First-principles data

With r2SCAN ΔSCF on r2SCAN+rVV10 geometries, we obtain for a surface Zn atom (bonded to 5 O; 1.2 Å below the adsorbate-free surface's top heavy atom; one of 2 alike) beside reacted EtSH (split into C2H5S (on Zn) and H (on O)) on hydroxyl-terminated wurtzite ZnO(0001) with bridging OH at a surface density of 5.6 nm⁻² (coverage 0.92 × 10¹⁴ cm⁻²) (remark: its lab check passed, but had no case like this; the slab has an unscreened polarization field; other products may be lower) a final-state component of the Zn 2p3/2 CLS (referenced to the substrate line) of 0.36 eV.